First-principles data

We ran r2SCAN meta-GGA on Ba$_{3}$O$_{3}$S$_{4}$V$_{2}$(10$\bar{1}$1) [#173] (terminated by BaS over S and, on the other side, terminated by BaS over V) and found that its average surface energy is 0.58 J m-2 and its isotropic part of the mean tensile surface stress is 0.2 N/m.
When AuCaSb(0001) [#186] (terminated by half a layer of Ca over Au and, on the other side, terminated by half a layer of Ca over Sb) is calculated with r2SCAN meta-GGA, the average surface energy is 0.75 J m-2 and the isotropic part of the mean tensile surface stress is -0.2 N/m.
When the (001) surface of SnI2 [C2/m] (ending in I over Sn) is calculated with r2SCAN+rVV10, the average surface energy is 0.21 J m-2 and the isotropic part of the mean tensile surface stress is -0.1 N/m.
We ran r2SCAN meta-GGA on the (101) surface of MgBeSn2P4 [I-4] (ending in half a plane of Mg over P) and found that its average surface energy is 1.02 J m-2 and its isotropic part of the mean tensile surface stress is 0.9 N/m.
We ran r2SCAN meta-GGA on Ge$_{3}$Ni$_{4}$Si(100) [#6] (terminated by Ge over Ni and, on the other side, terminated by Ge over 2 Ni) and found that its average surface energy is 1.93 J m-2 and its isotropic part of the mean tensile surface stress is 2.4 N/m.
We ran r2SCAN meta-GGA on the (100) surface of YNi4In [F-43m] (ending in Y over 2 Ni and, on the other side, ending in 2 Ni over In) and found that its average surface energy is 1.86 J m-2 and its isotropic part of the mean tensile surface stress is 2.7 N/m.
We ran r2SCAN meta-GGA on LaZn$_{5}$(10$\bar{1}$1) [#191] (terminated by LaZn$_{2}$ over Zn and, on the other side, terminated by Zn over Zn and Zn) and found that its average surface energy is 1.21 J m-2 and its isotropic part of the mean tensile surface stress is 1.4 N/m.
When Al$_{3}$Au$_{2}$HfIrZr$_{2}$(011) [#38] (terminated by Zr over Au and, on the other side, terminated by Hf over Au) is calculated with r2SCAN meta-GGA, the average surface energy is 1.95 J m-2 and the isotropic part of the mean tensile surface stress is 0.9 N/m.
We ran r2SCAN meta-GGA on the (101) facet of tetragonal ErFe4Al8 [I4/mmm] (top layer ErFe2Al2, then Al and, on the other side, top layer Al, then Al and Fe2Al2) and found that its average surface energy is 1.88 J m-2 and its isotropic part of the mean tensile surface stress is 0.6 N/m.
We ran r2SCAN meta-GGA on Fe$_{5}$Mn(102) [#38] (terminated by MnFe over Fe and, on the other side, terminated by 2 Fe over Fe) and found that its average surface energy is 2.30 J m-2 and its isotropic part of the mean tensile surface stress is 0.7 N/m.
When BErNi$_{4}$(10$\bar{1}$1) [#191] (terminated by Ni over Ni and 2 Ni and, on the other side, terminated by Er over Ni) is calculated with r2SCAN meta-GGA, the average surface energy is 2.27 J m-2 and the isotropic part of the mean tensile surface stress is 1.6 N/m.
When Ag$_{2}$CdS$_{3}$SiTe(110) [#8] (terminated by half a layer of Te over Ag and, on the other side, terminated by half a layer of Te over Cd) is calculated with r2SCAN meta-GGA, the average surface energy is 0.42 J m-2, the filled surface-state level above E$_{v}$ is 0.30 eV and the isotropic part of the mean tensile surface stress is 0.0 N/m.